DFT results

With PBE, we obtain for Na2AgCuI4 [P-42m, tetragonal] a harmonic mean of the directional hole effective masses of 1.240 mₑ, a Voigt–Reuss–Hill shear modulus of 3.58 GPa, a Young's modulus E in the Hill approximation of 10.07 GPa and a frequency of the highest optical mode at Γ in the computed cell of 159.5 1/cm.

With PBE, we obtain for H4NiPdS2O10 [P-1, triclinic] (remark: doubtful) a harmonic mean of the directional hole effective masses of 3.164 mₑ.

With PBE+D3(BJ), we obtain for a free-standing 2D crystal of Sn5S7Se3 [Cm, monoclinic] (2-layer-thick film) a harmonic mean of the directional hole effective masses of 0.362 mₑ.

With PBEsol, we obtain for InBGa4Al6Sb12 [Cm, monoclinic] a harmonic mean of the directional hole effective masses of 0.116 mₑ and an InGa2Al3Sb6–BGa2Al3Sb6 mixing energy (Cm endmembers as reference) of 3.126 meV/atom.